compound; system; theory; remark; result
Ga dangling bond with three N back-bonds and added SH near the SiO2 interface on the polar faces of GaN; 0.7 Å into the GaN from interface 1, the Ga face, (0001), of GaN against SiO2; HISS; "one site in one model; a lower structure may be missing; the passivant also bonds to other atoms; a nearby site is lower; a lower state of another sort isn't counted; its depth differs with its charge; the same calculation in HSE06 missed its lab check"; E(+2/0) − E_V, with E_V of GaN 1.49 eV
interface-adjacent H interstitial in the Si3N4/GaN(1-100) heterostructure; 0.0 Å into the GaN from interface 2, bonded to 1 N at charge +1, bonded to 1 Si at charge -1; r²SCAN; "one site in one model; one charge is only metastable; the defect moves or rebonds away from this site; the H stays a proton, with its electrons on the stack's own atoms; its depth differs with its charge; the same calculation in HSE06 missed its lab check"; E(+1/0) − E_V, with E_V of GaN 3.50 eV
gallium vacancy in the vicinity of the interface between a pseudomorphic Al0.5Ga0.5N layer and GaN(0001); 1.0 Å into the GaN from interface 1, the Ga face, (0001), of GaN against Al0.5Ga0.5N, at a site bonded to 4 N; HSE; "one site in one model; a metastable level; the defect moves or rebonds away from this site; a broken-symmetry spin state; this method missed its lab check"; "E(+2/+1) − E_V, with E_V of GaN 0.85 eV; E_c − E(+2/+1), GaN 2.36 eV; E(+2/+1) − E_V, with E_V of Al0.5Ga0.5N 1.22 eV; E_c − E(+2/+1), Al0.5Ga0.5N 2.92 eV"